Calculated properties

Li₂PbPuCl₈ in P1̄, no. 2 | r²SCAN+rVV10 | nearest-neighbour Li–Cl distance: 2.32 Å | nearest-neighbour Pu–Cl distance: 2.57 Å | nearest-neighbour Pb–Cl distance: 2.82 Å
Pt₃Si₄ in C2/m, no. 12 | r²SCAN | Fermi-level density of states: 0.30 per eV per atom
Mg₆Pd₅Sn in Immm, no. 71 | r²SCAN | unscreened Drude plasma energy: 6.18 eV | minimum principal-axis bare plasma energy ħω_p,min: 5.69 eV | lowest volume plasmon energy E_p: 13.87 eV | quasi-static Q_LSPR (−ε_1/ε_2) at 633 nm: 1.1 | α_s (opaque sample): 24 % | fraction of daylight transmitted by a 10-nm-thick film: 35 %
Tl₃CeSc₂S₆ in C2/m, no. 12 | r²SCAN+rVV10 | E_form: -1.61 eV atom⁻¹
V₃Mo₃Sn₂ in R32, no. 155 | r²SCAN | single-crystal elastic constant C11: 327 GPa | single-crystal elastic constant C12: 139 GPa | single-crystal elastic constant C13: 151 GPa | single-crystal elastic constant C33: 314 GPa | single-crystal elastic constant C44: 111 GPa | single-crystal elastic constant C14: 22.1 GPa
NbCr₄Al in F4̄3m, no. 216 | r²SCAN | unscreened Drude plasma energy: 3.86 eV | lowest volume plasmon energy E_p: 20.35 eV | quasi-static Q_LSPR (−ε_1/ε_2) at 633 nm: 0.15 | α_s (opaque sample): 35 % | fraction of daylight transmitted by a 10-nm-thick film: 11 % | average interband contribution to Im(ε) in the 800–2500 nm range: 53
Mo₃Cr in Fm3̄m, no. 225 | r²SCAN + spin-orbit coupling | Cr orbital moment for magnetization along the a axis: -0.006 μB
K₃InSb₂ in Ibam, no. 72 | r²SCAN+rVV10 | electron density-of-states effective mass: 1.0 m_0 | electron effective density of states (Nc) at 300 K: 2.6e+19 cm⁻³ | energy distance from the lowest conduction band to the next: 0.46 eV | effective mass (holes): 3.0 m_0 | density of states effective mass of holes: 7.9 m_0 | N_v at 300 K: 5.6e+20 cm⁻³
Y₅GeSe₅ in C2/m, no. 12 | r²SCAN+rVV10 | bulk modulus B: 67 GPa
CsTl₂UBr₆ in P2₁/c, no. 14 | r²SCAN+U | J_s: 0.085 T
BaLaZn₂Ge₂ in P3̄m1, no. 164 | r²SCAN | occupation n_5p per Ba atom: 6.0 | occupied Ba 5p band center relative to the Fermi level: -13.95 eV | occupation n_5d per La atom: 2.3 | occupied La 5d band center relative to the Fermi level: -2.21 eV | occupation n_4f per La atom: 0.2 | occupied La 4f band center relative to the Fermi level: -1.68 eV
Y₃Mg₃PdZn₂ in P6̄2m, no. 189 | r²SCAN | Y 4d PDOS at E_F (states/eV/Y atom): 1.94 | Pd 4d PDOS at E_F (states/eV/Pd atom): 0.17 | Zn 3d PDOS at E_F (states/eV/Zn atom): 0.018
Fr2TeCl4 in I4/mmm | HSE06 | calculated electronic band gap: 3.25 eV
ScTiCu₄Al₂ in P4/mmm, no. 123 | r²SCAN | calculated electronic band gap: 0.00 eV
CaNi₂RhGa₄ in R3̄m, no. 166 | r²SCAN | imaginary part of the dielectric constant due to interband transitions at 0.5 eV: 41 | imaginary part of the dielectric constant due to interband transitions at 0.75 eV: 42 | imaginary part of the dielectric constant due to interband transitions at 1 eV: 20 | imaginary part of the dielectric constant due to interband transitions at 1.25 eV: 25 | imaginary part of the dielectric constant due to interband transitions at 1.5 eV: 24 | imaginary part of the dielectric constant due to interband transitions at 2 eV: 13
Hf₃Ir₂Si₃ in Cmcm, no. 63 | r²SCAN | mean Bader atomic volume of hafnium: 14.0 Å3 | mean Bader atomic volume of iridium: 21.8 Å3 | mean Bader atomic volume of silicon: 14.6 Å3
LaCu3Rh4O12 in Im-3 | r²SCAN+U | magnetic moment per atom: 0.30 μB per atom
Li4HP5O15 in P-1 | r²SCAN | single-crystal elastic constant C45: 8.9 GPa | single-crystal elastic constant C46: 5.1 GPa | single-crystal elastic constant C56: 6.9 GPa
Mg2PoSe in I-42d | r²SCAN+rVV10 shifted to the HSE06 gap | refractive index in the long-wavelength limit: 2.33 | ε_inf: 5.44 | refractive index at 589 nm: 2.52 | long-wavelength refractive-index anisotropy: 0.002 | Δn at 589 nm: 0.027 | photon energy hν at the 1 per micron onset of direct absorption: 2.51 eV
CaPt₂Ga₅ in Immm, no. 71 | r²SCAN | imaginary part of the dielectric constant due to interband transitions at 3 eV: 13 | imaginary part of the dielectric constant due to interband transitions at 5 eV: 7.0
MgRh2As in P4/mmm | r²SCAN | occupation n_4d per Rh atom: 8.5 | occupied Rh 4d band center relative to the Fermi level: -2.75 eV | occupation n_4s per As atom: 1.7 | occupied As 4s band center relative to the Fermi level: -12.37 eV | occupation n_4p per As atom: 3.6 | occupied As 4p band center relative to the Fermi level: -5.20 eV
Sc6Zn5Al in Cmmm | r²SCAN | single-crystal elastic constant C11: 166 GPa | single-crystal elastic constant C12: 13.0 GPa | single-crystal elastic constant C13: 64.8 GPa | single-crystal elastic constant C22: 170 GPa | single-crystal elastic constant C23: 64.0 GPa | single-crystal elastic constant C33: 118 GPa
CaLa₃P₄ in Pm3̄m, no. 221 | r²SCAN+rVV10 | plasma frequency: 2.89 eV | √⟨v_F²⟩: 3.55 ×10⁵ m/s | electrical resistivity times electron MFP: 21.5 ×10⁻¹⁶ Ω m²
WSe6ICl6 in P-1 | r²SCAN+U+rVV10 shifted to the HSE06 gap | refractive index in the long-wavelength limit: 2.67 | ε_inf: 7.14 | refractive index at 589 nm: 2.86 | long-wavelength refractive-index anisotropy: 0.357 | Δn at 589 nm: 0.855 | photon energy hν at the 1 per micron onset of direct absorption: 1.29 eV
K₅AuO₂At₂ in Pbam, no. 55 | r²SCAN+rVV10 | energy above hull (E_hull): 0.0 meV/atom | theoretical density: 5.02 g/cm3 | formation enthalpy with spin-orbit coupling: -1.285 eV atom⁻¹
HgZnTe2 in Pna21 | r²SCAN+rVV10 | single-crystal elastic constant C11: 72.5 GPa | single-crystal elastic constant C12: 38.1 GPa | single-crystal elastic constant C13: 28.5 GPa | single-crystal elastic constant C22: 73.1 GPa | single-crystal elastic constant C23: 28.9 GPa | single-crystal elastic constant C33: 89.5 GPa
Ba3SrBr8 in I4/mmm | HSE06 | calculated direct band gap: 5.56 eV | bandgap calculated with spin–orbit coupling (SOC): 5.55 eV
Y₂Fe₂Al in P4/mbm, no. 127 | r²SCAN | imaginary part of the dielectric constant due to interband transitions at 0.5 eV: 58 | imaginary part of the dielectric constant due to interband transitions at 0.75 eV: 46 | imaginary part of the dielectric constant due to interband transitions at 1 eV: 36 | imaginary part of the dielectric constant due to interband transitions at 1.25 eV: 27 | imaginary part of the dielectric constant due to interband transitions at 1.5 eV: 21 | imaginary part of the dielectric constant due to interband transitions at 2 eV: 21
Sn6Te5S in C2/m | r²SCAN+rVV10 | bandgap calculated with spin–orbit coupling (SOC): 0.00 eV
La₈Sn₅As in I4̄, no. 82 | r²SCAN | La 5d PDOS at E_F (states/eV/La atom): 1.24 | La 4f PDOS at E_F (states/eV/La atom): 0.081 | Sn 5s PDOS at E_F (states/eV/Sn atom): 0.010 | Sn 5p PDOS at E_F (states/eV/Sn atom): 0.11 | As 4s PDOS at E_F (states/eV/As atom): 0.010 | As 4p PDOS at E_F (states/eV/As atom): 0.055
SrAl₂Si₂ in P3̄m1, no. 164 | r²SCAN | α_s (opaque sample): 58 % | fraction of daylight transmitted by a 10-nm-thick film: 30 % | hyperbolic bandwidth: 0.00 eV | average interband contribution to Im(ε) in the 800–2500 nm range: 2.3
Ti5Ir6In in Cmmm | r²SCAN | imaginary part of the dielectric constant due to interband transitions at 3 eV: 25 | imaginary part of the dielectric constant due to interband transitions at 5 eV: 13